Q: What does r2SCAN+rVV10//rev-vdW-DF2 give for WOF4* + Si* → WOF3* + SiF* on Si-terminated tetragonal WSi2(112) with a Si precoverage of 14.5 per nm² (in-plane cell area 1.24 nm²) (remark: the same calculation in rev-vdW-DF2 missed its lab check on clean surfaces' barriers; an adsorbed state may be short-lived; the surface itself rearranges; the layer rearranges into a higher form than its reference, and a lower one may exist; the search may have missed a lower arrangement of the layer)?
A: The Ea relative to separately adsorbed reactants is 1.10 eV.

Task: estimate the optB88-vdW//rev-vdW-DF2 result for the reaction MoH2Cp2* + H* → MoHCp2* + H2* on Mo(110) (remark: the same calculation in rev-vdW-DF2 missed its lab check; an adsorbate's ring lies on the surface, and has nearly left its metal; the barrier may be far too high, as the path may not begin at the reactant's lowest pose; probably too high; only an estimate, as no saddle converged).
Answer: Ea relative to separately adsorbed reactants 2.92 eV